First-principles data

compound, symmetry, theory, density [g cm⁻³], avg. NN distance rNN [angstrom], unit-cell edge length a [angstrom], average distance from the Cu site to the atoms in its nearest-neighbour shell [angstrom]
Cu3O4, Fd-3m, DFT-PBEsol, 6.139, 1.927, 8.198, 1.959